Task: estimate the MACE-MPA-0 (machine-learned potential) result for NbMoRu6 [#187].
Answer: lowest Γ-point phonon frequency excluding acoustic modes (imaginary reported as negative) 93.83 cm⁻¹

Task: estimate the PBEsol result for MgZn3O4 [#156].
Answer: lowest Γ-point phonon frequency excluding acoustic modes (imaginary reported as negative) 67.08 cm⁻¹

Task: estimate the PET-OMat-S+D3(BJ) (machine-learned potential) result for wurtzite ZnTe.
Answer: lowest Γ-point phonon frequency excluding acoustic modes (imaginary reported as negative) 32.12 cm⁻¹

Task: estimate the rVV10 result for TaNbS4 [P-6m2] (+2.4% biaxial strain in the (0001) plane, other dimensions held).
Answer: lowest Γ-point phonon frequency excluding acoustic modes (imaginary reported as negative) 26.57 cm⁻¹

Q: What does PBEsol give for Cd3MgZn2O6 [#157] (-0.5% uniaxial deformation along [11-20])?
A: The lowest Γ-point phonon frequency excluding acoustic modes (imaginary reported as negative) is 68.15 cm⁻¹.

Task: estimate the Stillinger-Weber (force field) result for Hg5SSe4 [I-4m2].
Answer: lowest Γ-point phonon frequency excluding acoustic modes (imaginary reported as negative) 35.99 cm⁻¹

Task: estimate the PET-OMAD-S (machine-learned potential) result for Sb3As [#166] (+1.5% (0001) biaxial strain).
Answer: lowest Γ-point phonon frequency excluding acoustic modes (imaginary reported as negative) 54.22 cm⁻¹

Q: What does SevenNet-0 (machine-learned potential) give for Mg2OsH6 [#225] (under biaxial strain of +2% in the (111) plane, other dimensions fixed)?
A: The lowest Γ-point phonon frequency excluding acoustic modes (imaginary reported as negative) is 101.3 cm⁻¹.

Task: estimate the PBE result for Si clathrate VIII (+2.4% uniaxial deformation along [001]).
Answer: lowest Γ-point phonon frequency excluding acoustic modes (imaginary reported as negative) 118.1 cm⁻¹ and average ε∞ 12.12
In experiments on unstrained Si (Fd-3m), the electronic permittivity is 11.7 (from n squared).

Q: What does PBEsol give for Mg2FeH6 [#225]?
A: The lowest Γ-point phonon frequency excluding acoustic modes (imaginary reported as negative) is 222.0 cm⁻¹.

Task: estimate the r2SCAN result for a 2D sheet of C (in-plane uniaxial ε = +1%, ⊥ shortest lattice translation).
Answer: lowest Γ-point phonon frequency excluding acoustic modes (imaginary reported as negative) 888.9 cm⁻¹

Q: What does SevenNet-l3i5+D3(BJ) (machine-learned potential) give for Pb2TiHfO6 [P4/mmm]?
A: The lowest Γ-point phonon frequency excluding acoustic modes (imaginary reported as negative) is -210.3 cm⁻¹.